DFT results

ordered In0.75Ga0.25P0.75As0.25 in Pm
functional: HSE06
volume: 24.9 Å³/atom

Zr2InSn in P4/mmm
functional: SG4
remark: without LO-TO splitting
highest zone-center phonon frequency: 203 cm-1

ordered Ga0.25Sc0.25In0.5N in C2/m
functional: r²SCAN
remark: without LO-TO splitting
highest zone-center phonon frequency: 619 cm-1

Co2NiSi3P6 in C2
functional: BEEF-vdW
volume: 17.0 Å³/atom